When a Ga atom (neighbours O at 1.80, 1.87 and 1.90 Å; H at 1.60 Å; nearest metal Ga at 2.83 Å; 1.6 Å from the defect) at an O vacancy holding one H (charge +1; as H on metal; the missing O was bonded to 2 Ga and 2 Zn; nearest metals Ga at 1.7 Å, Ga at 2.2 Å, Zn at 2.5 Å, Zn at 2.5 Å and Zn at 2.9 Å) in non-crystalline Ga-Zn oxide of metal composition Ga:Zn = 2:1 is calculated with r2SCAN ΔSCF (remark: not checked against measurements; a learned potential made the glass; without the cell's charged background, about 0.2 eV higher per unit of positive charge), the Ga 2p core-level shift (CLS) from the mean Ga binding energy in the pristine film is 0.13 eV. We ran r2SCAN ΔSCF on a Ga atom (neighbours O at 1.82, 1.83, 1.84 and 1.93 Å; nearest metal In at 3.10 Å; 2.08 Å from the defect) at an O vacancy (charge +2; the missing O was bonded to 1 In, 1 Ga and 1 Zn; nearest metals Ga at 2.1 Å, Zn at 2.1 Å, In at 2.2 Å, Ga at 3.1 Å and Ga at 3.3 Å) in a-In–Ga–Zn–O with cation ratio In:Ga:Zn = 3:2:1 (remark: not checked against measurements; a learned potential made the glass; without the cell's charged background, about 0.2 eV higher per unit of positive charge) and found that its Ga 2p core-level shift (CLS) from the mean Ga binding energy in the pristine film is 0.54 eV.